DFT results

When the Al vacancy on the Al/Li-terminated (111) surface of L1_2 Al₃Li (lowest-energy surface reconstruction found within the (1×1) cell) is calculated with DFT (r2SCAN) (remark: not checked against measurements; its lowest form is Al vacancy plus Li on Al's site plus Al on Li's site; a lower form of the defect may exist; this form of the face wouldn't be stable in equilibrium), the Vineyard attempt frequency (along [10-1]) is 12 THz and the magnitude of the saddle's imaginary frequency (along [10-1]) is 2.6 THz.
When a shorted capacitor of polar (Pca21) Hf0.5Zr0.5O2 (111) between Ru(0001) electrodes (6 cation planes thick, ordered alloy, hcp Ru strained to fit the film, abrupt single-domain model, polarization counted from cubic fluorite, with Nb in place of all the outermost cations and 1/2 O added for each outermost cation at its top interface, polarized away from the top interface) is calculated with LDA on r2SCAN+rVV10 geometries (remark: not checked against measurements), the out-of-plane electric field in the film (negative if it opposes the polarization) is 3.4 MV/cm.
We ran HSE06 on r2SCAN geometries on an O atom (bonded to 1 In, 1 Ga and 1 Zn; to 1 In and 2 Zn without the defect; 2.78 Å from the defect) at an O vacancy holding one H (charge +1; as H on metal; the missing O was bonded to 1 In, 2 Ga and 1 Zn; nearest metals Ga at 1.8 Å, Zn at 1.9 Å, In at 2.6 Å, Ga at 2.9 Å and Ga at 3.3 Å) in amorphous InGaZnO_x (In/Ga/Zn molar ratio 1/3/6) (remark: such values missed their lab check; a learned potential made the glass; includes a lasting rearrangement of the glass) and found that its quadrupole coupling C_Q of ¹⁷O is 5.61 MHz.
We ran PBE0-D3(BJ)/SMD//B3LYP-D4 on Si-Si scission by H2O(l) (Si model cluster: SiH(OH)₂-SiH₃) (direct mechanism in pure water, no adduct, 3 extra explicit H2O) (remark: this method missed its lab check) and found that its Gibbs energy of the reactant complex relative to the separated reactants (25 °C) is 3.1 kJ/mol, its Gibbs energy of the first transition state relative to the separated reactants (Si-O forms, Si-Si breaks and H transfer, 25 °C) is 90.9 kJ/mol, its Gibbs energy of the intermediate relative to the separated reactants (with the bond broken and a new group on the center, 25 °C) is 65.8 kJ/mol and its Gibbs energy of the product complex relative to the separated reactants (25 °C) is -88.0 kJ/mol.
We ran PBE0-D3(BJ)//ωB97X-D3(BJ) on the reaction of SiHCl₃ with (CH₃)₃CNH₂ to form SiCl₃NHC(CH₃)₃ and H₂ in the gas phase and found that its reaction enthalpy at 298 K is -63.8 kJ/mol.
We ran hybrid DFT (HSE06) on an O vacancy in a stack of amorphous HfO2 between TaN(001) electrodes with 4.8 more O per nm² (4.1 Å from the electrode's outer plane at interface 1, in the amorphous HfO2, at a site bonded to 3 Hf, 8.0×10¹³ per cm²) (remark: one site in one model) and found that its number of Bader electrons that the electrode gains from the defect is 1.03 and its shortest distance across the vacancy, Hf-Hf is 3.58 Å.
When an aluminum atom occupying a gallium lattice site (Al(Ga)) in ZnInGaO₄ [No. 160] (ordered cell, neutral defect density 1e20 cm⁻³) is calculated with r2SCAN + T-matrix and Boltzmann transport (remark: this method missed its lab check; the real, disordered material conducts heat much less well), the mean phonon-defect scattering rate from the mass change alone (0.5 THz) is 0.0021 ns⁻¹, the mean phonon-defect scattering rate from the mass change alone (1 THz) is 0.032 ns⁻¹, the mean phonon-defect scattering rate from the mass change alone (1.5 THz) is 0.16 ns⁻¹, the mean phonon-defect scattering rate from the mass change alone (2 THz) is 0.46 ns⁻¹, the mean phonon-defect scattering rate from the mass change alone (3 THz) is 0.82 ns⁻¹ and the mean phonon-defect scattering rate from the mass change alone (4 THz) is 2.8 ns⁻¹.
We ran PBEsol ΔSCF on r2SCAN+rVV10 geometries on a C atom (bonded to H, 2 C and Ru; one of 7 alike) of intact adsorbed Ru(EtCp)2 on Ir(111) (clean surface) (adsorbate coverage of 0.98 per nm²) (remark: its lab check passed, but had no case like this; partly dissociated, with a bond stretched by over 18%; at best metastable, as a reacted form is lower) and found that its core-level C 1s binding energy (from the Fermi level, calibrated to one measured line) is 284.71 eV.
When MoCoB [No. 62] (at the r2SCAN equilibrium geometry, lattice constants ordered b < a < c) is calculated with HSE06 + Boltzmann transport with a constant mean free path (remark: the same calculation in r2SCAN missed its lab check), the apparent carrier density from the size of the mean Hall coefficient at 295 K is 2.45 ×10²² cm⁻³ and the Hall mobility at 295 K per nm of mean free path is 0.752 cm²/(V s).
We ran LAK + Boltzmann transport on one hydrogen atom per cell adsorbed on Si-terminated fluorite NiSi₂(111) (termination whose next layer down is (Ni) at a depth of 0.78 Å, periodic surface cell of 151 Å²) (remark: the same calculation in r2SCAN missed its lab check on pure metals) and found that its diffuseness 1 - p of electron scattering (share of drift momentum lost, 0 if specular) is 0.525, its added resistivity times thickness per surface of a thick film is 16.46 μΩ cm nm, its diffuse-scattering cross-section per defect is 2.3 Å² and its rise in resistivity times thickness over the clean surface's, scaled to one defect per nm² is 0.71 μΩ cm nm.
We ran PBE0-D3(BJ)//ωB97X-D3(BJ) on dissociative electron attachment to gas-phase ZrOBr₂ yielding O⁻ and ZrBr₂ (remark: not checked against measurements) and found that its thermochemical threshold energy at 0 K is 6.02 eV.
We ran RPBE ΔSCF on r2SCAN+rVV10 geometries on a surface Cu atom (bonded to 9 Cu, and to F of the adsorbate; 0.1 Å above the adsorbate-free surface's top heavy atom; one of 2 alike) beside intact adsorbed HfF4 on Cu(111) (clean surface) (adsorbate coverage of 1.14 per nm²) (remark: its lab check passed, but had no case like this) and found that its core-level Cu 2p3/2 binding energy (from the Fermi level, calibrated to one measured line) is 932.38 eV and its core-level Cu 2p3/2 binding-energy shift (relative to the substrate's own line) is -0.43 eV.